First-principles data

- NiZnGaAl (F4̄3m): r2SCAN density 6.909 g/cm³, mean distance to the nearest neighbour 2.583 Å, lattice constant a 5.965 Å, mean distance from the Zn site to its 8 nearest neighbours 2.583 Å
- La₂RuRhGe₂ (P4̄m2): PBEsol density 8.171 g/cm³, mean distance to the nearest neighbour 2.701 Å, lattice constant a 4.227 Å, lattice constant c 7.133 Å, mean distance from the La site to its 8 nearest neighbours 3.106 Å
- TaTi₂C (P6₃/mmc): r2SCAN density 8.386 g/cm³, mean distance to the nearest neighbour 2.329 Å, lattice constant a 2.998 Å, lattice constant c 14.69 Å, mean distance from the Ti site to its 3 nearest neighbours 2.106 Å
- La₃Tl₂Ga (P3̄m1): PBEsol density 8.635 g/cm³, mean distance to the nearest neighbour 3.304 Å, lattice constant a 5.450 Å, lattice constant c 6.692 Å, mean distance from the Tl site to its 14 nearest neighbours 3.562 Å